Calculated properties

ordered Hf₀.₇₅Ti₀.₂₅W₂ (R3m, #160), uniaxial strain ε = -0.8% along [0001]
functional: DFT (PBE)
cell length a: 5.375 Å
lattice parameter c: 26.07 Å
density: 15.69 g cm⁻³
mean nearest-neighbour (NN) spacing: 2.816 Å
shortest bond length from W to its first coordination sphere: 2.658 Å
maximum first-shell W–neighbour separation r_max: 2.691 Å

Cd2SbTaAs4 (Pmm2), on the lattice of Zn2SbTaAs4
functional: DFT (r2SCAN)
remark: doubtful
N(E) within ~0.2 eV of EF: 0.204 states/eV per atom

Zn₂SrN₂ (P-3m1, #164)
functional: DFT (PBEsol)
average volume per atom: 13.2 Å3/atom

quartz (SiO₂) (P3₁21, #152)
functional: DFT (PBEsol)
electron effective mass m*: 0.50 m_e
experiment: SiO2 (amorphous): electron mass = 0.5 m_e (film, tunnelling effective mass, thermally grown thin oxide, Fowler-Nordheim tunnelling)

LiPt₂Fe (P4/mmm, #123), at the lattice parameters of FePt₂Ni
functional: WC
total magnetic moment per atom: 0.91 μB/atom

ε-ZrH2 (I4/mmm)
functional: DFT (PBE)
elastic tensor component C13: 106.8 GPa
elastic tensor component C33: 150.9 GPa
elastic tensor component C44: 31.62 GPa
isotropic Poisson ratio (VRH): 0.396
aggregate compressional wave velocity VP: 5.537 km/s
transverse elastic wave velocity in the polycrystal: 2.301 km/s

cubic GaAs
functional: DFT (PBEsol)
density: 5.296 g cm⁻³
mean nearest-neighbour (NN) spacing: 2.451 Å
cell length a: 5.661 Å
avg. NN distance at the As site (4 neighbors): 2.451 Å
experiment: density = 5.31 g/cm³ (crystalline), a = 5.652 Å (zinc blende)

Sc4Te3 (R-3m)
functional: PBE+D3(BJ)
E_f: -0.92 eV atom⁻¹

HfZrO4 (Pc), +0.5% uniaxial strain along [100]
functional: DFT (r2SCAN)
average volume per atom: 11.7 Å3/atom

Mg₃PAs (Cmme, #67), uniaxial strain ε = +2.4% along [001]
functional: DFT (PBEsol)
cell length a: 8.423 Å
b lattice parameter: 8.653 Å
lattice parameter c: 6.215 Å
density: 2.622 g cm⁻³
mean nearest-neighbour (NN) spacing: 2.616 Å
shortest bond length from Mg to its first coordination sphere: 2.593 Å

ordered MgSe₀.₄Te₀.₆ (C2/m, #12), [100], [010] shear strain component = +3.38%
functional: DFT (PBEsol)
calculated energy band gap: 0.72 eV

CrYO₃ (R-3c, #167), -1% (0001) biaxial strain
functional: DFT (PBE)
ε⊥ (normal to the (0001) plane): 0.945 %

SnGe₂Si₃N₈ (C2, #5)
functional: PET-OMat-S (machine-learned potential)
average volume per atom: 11.3 Å3/atom

ordered Mg₀.₆Zn₀.₄S (I4/mmm, #139)
functional: DFT (r2SCAN)
remark: doubtful
hole eff. mass (directional harmonic avg.): 0.672 m_e

BiSb₃Se₆, ultrathin sheet
functional: DFT (PBEsol)
electron effective mass m*: 0.11 m_e

VTaSe₅ (Pm, #6), 9 GPa
functional: DFT (r2SCAN)
N(E) within ~0.2 eV of EF: 0.619 states/eV per atom

Zr₄CBi₄ (I4/mmm, #139)
functional: DFT (PBEsol)
average volume per atom: 31.5 Å3/atom

ZnCdSeTe (P3m1, #156), uniaxial strain ε = +1.6% along [11-20]
functional: Stillinger-Weber (force field)
remark: without LO-TO splitting
ω_max(Γ): 296 cm^-1

SnZrSSe₃ (P3m1, #156), -1.2% (0001) biaxial strain
functional: r²SCAN+rVV10
hole eff. mass (directional harmonic avg.): 0.511 m_e
E_strained − E_unstrained: 3.301 meV/atom
mean in-plane stress (negative in compression): -1.789 GPa

Zn₅MgO₆ (P3m1, #156), +2% (0001) biaxial strain
functional: HSE06@PBE
calculated lowest direct bandgap: 2.792 eV

NbLi₂SbO₆ (R3, #146), R3 chemical order, 46% hetero-pairs
functional: DFT (LDA)
calculated energy band gap: 3.05 eV

Al3Ta3N8 (Pm), +1.5% biaxial strain in the (001) plane
functional: DFT (PBEsol)
maximum first-shell N–neighbour separation r_max: 2.195 Å
ε⊥ (normal to the (001) plane): -1.435 %

Ru₂SrBaO₆ (P4/mmm, #123), uniaxial strain ε = -2% along [110]
functional: SevenNet-0 (machine-learned potential)
average volume per atom: 12.9 Å3/atom

BaZn2CTe (P3m1)
functional: HSEsol
calculated energy band gap: 0.71 eV